formula  space group  case  functional  remark  result
PdRhLa4  P4/mcc  -  GGA-PBEsol  -  c33 43.87 GPa; c44 6.46 GPa; Poisson's ratio from the Hill-averaged bulk and shear moduli 0.438; longitudinal wave velocity of the polycrystalline aggregate 2.717 km/s; polycrystalline shear wave velocity 0.900 km/s; ΘD (elastic) 101.8 K
AlPt3  Pm-3m  Pd replacing Al (Pd_Al), with 6.25% palladium  MS0  -  density of states N(E) averaged over approximately EF ± 0.4 eV 0.609 states/eV per atom
Pd2CoFe  I4/mmm  -  PET-OMat-S (machine-learned potential)  -  softest optical mode frequency at q = 0 (negative if unstable) 119.5 cm^-1
Cu2ZnO4  I41/amd  Ga substituting for Zn, 1 in 4  r²SCAN  not the ground state  cell parameter a 5.849 Å; c lattice constant 8.260 Å; ⟨dNN⟩ (dopant site, 4-fold coordination) 1.869 Å; relative change in volume per atom -0.001 %
AlGa2B3As6  Cm  neutral interstitial B (B_i), 48-atom supercell  PBE0-1/3  -  computed largest eigenvalue gap in the neighborhood of the Fermi level 1.452 eV; computed ε(lowest unoccupied) − ε(highest occupied) 1.452 eV; total magnetic moment per cell 1 μB; maximum spin magnetic moment on a single atom 0.202 μB
Ga4Co3  R-3m  -  r²SCAN  -  density of states N(E) averaged over approximately EF ± 0.2 eV 0.691 states/eV per atom
(100) orthorhombic SnAg3 surface  -  d_slab = 7.2 Å  DFT-LDA  -  E_vac − EF 4.79 eV
(100) VYGe surface  P4/nmm  d_slab = 3.9 Å  r²SCAN  doubtful  net spin moment 0.44 μB/atom
(101) AlZn4Sc5 surface  P4/mmm  d_slab = 9.7 Å  r2SCAN+rVV10  -  density of states N(E) averaged over approximately EF ± 0.2 eV 0.914 states/eV per atom
Tl2CO3 (thallous carbonate)  C2/m  (001) slab, d_slab = 6.4 Å  DFT-LDA  -  ionization potential 5.60 eV
In2SSe2  C2/m  nanosheet, thickness of 2 layers  r2SCAN+rVV10  -  hole eff. mass (directional harmonic avg.) 0.332 m_0
Co6Mn5Ge  Immm  neutral Mn-site vacancy (V_Mn) (site 1 of 3), 24-atom supercell  HSE  -  density of states N(E) averaged over approximately EF ± 0.4 eV 0.275 states/eV per atom; DOS spin polarization near EF -2.02 %; total magnetic moment per cell 52.78 μB; maximum spin magnetic moment on a single atom 3.675 μB